Ti3V2Ge3(11-22) surface (P6_3/mcm, no. 193) by DFT (r2SCAN) => surface energy 2.0 J m⁻²
Pb2GeTeSe2 (P3m1), (11-20) surface by r²SCAN+rVV10 => surface energy 0.5 J m⁻²
A15 Nb3Ga(221) surface (Pm-3n, no. 223) by DFT (r2SCAN) => surface energy 2.1 J m⁻²
gamma′-Fe4N (Pm-3m), (310) surface by DFT (r2SCAN) => surface energy 2.0 J m⁻²
indium gallium zinc oxide (ZnInGaO4) (R3m, no. 160), (11-20) surface by DFT (r2SCAN) => surface energy 1.2 J m⁻²
Sc6CP2(011) surface (P2_1/c, no. 14) by DFT (r2SCAN) => surface energy 1.3 J m⁻²
CuZnGaSe3(51-2) surface (Cm, no. 8) by DFT (r2SCAN) => surface energy 0.4 J m⁻²
Ba6AgO2 (C2/m), (111) surface by DFT (r2SCAN) => surface energy 0.3 J m⁻²
KBaCu2Te4(103) surface (I4mm, no. 107) by r²SCAN+rVV10 => surface energy 0.5 J m⁻²
Li4Ni3Mn5O16(100) surface (P2/m, no. 10) by DFT (r2SCAN) => surface energy 1.5 J m⁻²
Ca2LaTaO6(010) surface (Pc, no. 7) by DFT (r2SCAN) => surface energy 1.1 J m⁻²
Zn2NCl(011) surface (Pna2_1, no. 33) by DFT (r2SCAN) => surface energy 0.7 J m⁻²
MgScAlO4(11-23) surface (R3m, no. 160) by DFT (r2SCAN) => surface energy 1.7 J m⁻²
Tm5Al2O2 (Imma), (011) surface by DFT (r2SCAN) => surface energy 1.0 J m⁻²
CuIn2Se3I (Cm), (010) surface by DFT (r2SCAN) => surface energy 0.5 J m⁻²
LaMoO4(22-1) surface (P2_1/c, no. 14) by r²SCAN+rVV10 (remark: perhaps lowered by a distortion) => surface energy 0.9 J m⁻²